Computed values

[PET-OMat-S (machine-learned potential)] Co₃Mn(1 1 1) surface in Pm-3m, 7.9 Å film: surface energy = 2.3 J/m2
[DFT-PBEsol] beta-tin-type InSb(1 0 0) surface in I-4m2, 8.7 Å film: density of states within about 0.2 eV of the Fermi level = 0.409 states/eV per atom
[PET-MAD-S 1.6+D3(BJ) (machine-learned potential)] Pt₂TiZrSi₂ in Pmn2₁: shear modulus (Hill average) = 89.18 GPa, Young's modulus (Hill average) = 229.5 GPa, Poisson's ratio (Hill average) = 0.287, longitudinal speed of sound in a polycrystal = 5.319 km/s, transverse speed of sound in a polycrystal = 2.908 km/s, elastic Debye temperature = 388.3 K
[DFT-PBE] Sn₂CuPd(0 1 0) surface in Pnnm, 3.5 Å film: work function = 4.3 eV
[DFT-PBE] V2WTi in Fm-3m, (110) surface, 6.5 Å film: work function = 4.7 eV
[DFT-r2SCAN] TaNb2CN2 in P3m1, Bi substituting for Nb (next to 6 N), 1 in 8: lattice constant a = 3.021 Å, lattice constant c = 8.696 Å, mean distance from the doped site to its 6 nearest neighbours = 2.448 Å, change in volume per atom = 3.673 %
[r2SCAN+rVV10] NiCoF₄(0 1 0) surface in Cmmm, 6.7 Å film: largest spin moment on one atom = 2.787 μB
[HSE06@PBE] cubic GaAs(1 1 0) surface, 12.2 Å film: theoretical smallest direct gap = 1.498 eV; vs experiment: bulk GaAs (sphalerite, F-43m): band gap = 1.42 eV (298 K)
[DFT-PBEsol] TiO2-II in Pbcn, (100) surface, 9.1 Å film: electron affinity = 5.4 eV; vs experiment: TiO2 (phase not stated): electron affinity = 3.9 eV
[DFT-r2SCAN] Si₂CGe(11-20) surface in P3m1, 3.4 Å film: electron affinity = 4.2 eV
[DFT-PBE] Nb₂AsP(0 1 0) surface in Imm2, 6.8 Å film (remark: doubtful: it includes the strain energy of another functional's geometry): surface energy = 2.4 J/m2
[WC] Cd2AsPSe6, neutral Se-on-Cd antisite (site 2 of 2) in a sheet, 30-atom cell: theoretical widest gap near the Fermi level = 0.683 eV, theoretical gap between filled and empty levels = 0.683 eV
[DFT-PBEsol] Al₆Re in Cmcm, Sn_Al center (site 2 of 3), 1 in 24 (remark: doubtful: it includes the strain energy of another functional's geometry): substitution energy = 0.9 eV
[DFT (LDA)] InAlSc₃N₅ in Imm2 (remark: doubtful: it includes the strain energy of another functional's geometry): energy of mixing from Sc3In2N5 and Sc3Al2N5 in the Immm structure = 36.20 meV/atom
[DFT-PBE] FeNi in P4mm, Al_Fe center (site 1 of 4), 25% Al: density of states within about 0.4 eV of the Fermi level = 0.831 states/eV per atom, spin polarisation near the Fermi level = -40.45 %, net spin moment of the cell = 9.323 μB, largest spin moment on one atom = 2.692 μB
[PBE+D3(BJ)] O1-CoO₂, isolated sheet, 5 layers: density of states within about 0.2 eV of the Fermi level = 0.777 states/eV per atom, spin polarisation near the Fermi level = -72.59 %, largest spin moment on one atom = 0.743 μB
[PET-OMat-S (machine-learned potential)] MoWSi₄(0 1 0) surface in Cmmm, 3.9 Å film: surface energy = 2.2 J/m2
[rev-vdW-DF2] RhAsSe₃ in C2/m: mean distance from Rh to its 6 nearest neighbours = 2.490 Å
[WC] PbFCl-type LaOCl(1 0 0) surface, 8.3 Å film (remark: doubtful: it includes the strain energy of another functional's geometry): surface energy = 0.8 J/m2
[DFT-PBEsol] Cs3KCl2I2 in I4/mmm: shear modulus (Hill average) = 5.46 GPa, Young's modulus (Hill average) = 14.18 GPa, highest zone-centre vibration of the computed cell = 141.1 cm⁻¹, Poisson's ratio (Hill average) = 0.300, longitudinal speed of sound in a polycrystal = 2.385 km/s, transverse speed of sound in a polycrystal = 1.275 km/s
[WC] Sn₃N₄ in P31c, V_N× center (site 4 of 4), 28-atom cell, Sn-rich (remark: doubtful: it includes the strain energy of another functional's geometry): formation energy = 1.5 eV
[DFT-PBEsol] Co in Fm-3m: lattice constant a = 3.461 Å, density = 9.446 g/cm³, mean distance to the nearest neighbour = 2.447 Å, shortest distance between two atoms = 2.447 Å; vs experiment: a = 3.561 Å (cubic), density = 8.8 g/cm³ (fcc, 298 K)
[DFT-r2SCAN] monoclinic WO3 in P21/c, neutral O vacancy (site 1 of 6), 32-atom cell (remark: doubtful): net spin moment of the cell = 0.300 μB, largest spin moment on one atom = 0.037 μB
[DFT-r2SCAN] Al₄CuRh(1 0 0) surface in I422, 9.1 Å film (remark: doubtful): density of states within about 0.2 eV of the Fermi level = 0.375 states/eV per atom
[HSE03] KRbBrI(1 1 0) surface in P4/mmm, 14.1 Å film: theoretical smallest direct gap = 4.788 eV
[PBE+D3] CdMg₂O₃(10-10) surface in P-3m1, 10.8 Å film: work function = 3.7 eV
[DFT (LDA)] ZrS₂(1 0 0) surface in Pca2₁, 9.6 Å film (remark: doubtful: it includes the strain energy of another functional's geometry): surface energy = 1.1 J/m2
[DFT-PBEsol] Al₂NbTi₃C₂ in P3m1: density of states within about 0.4 eV of the Fermi level = 0.370 states/eV per atom
[DFT-PBE] MoTiN₂ in P-6m2, Oᵢ× center, 36-atom cell: density of states within about 0.4 eV of the Fermi level = 0.345 states/eV per atom
[r2SCAN+rVV10] SnSi₂Ge₃ in P3m1, Bi_Ge center (next to 4 Si), 1 in 12 (remark: doubtful: it includes the strain energy of another functional's geometry): substitution energy = 1.4 eV
[DFT (LDA)] Y2Sc2InN5 in I4/mmm, (110) surface, 7.1 Å film (remark: doubtful: it includes the strain energy of another functional's geometry): surface energy = 1.2 J/m2
[DFT-PBEsol] theta-Al₂O₃(0 0 1) surface in C2/m, 11.0 Å film (remark: doubtful: it includes the strain energy of another functional's geometry): surface energy = 2.0 J/m2; vs experiment: Al2O3 (phase not stated): mean surface energy = 0.905 J/m² (face)